Computed values

TiTaC₂ (Pmmn), applied [001]–[100] shear of +4.5% | DFT (PBEsol) | theoretical band gap: 0.00 eV
BaLaFe₂O₆ (Fm3̄m), magnetic ordering: ferromagnetic | LAK | N(E) within ~0.2 eV of E_F: 0.181 states/eV per atom | spin polarization P close to the Fermi level: 8.66 % | highest spin moment of any atom: 3.795 Bohr magnetons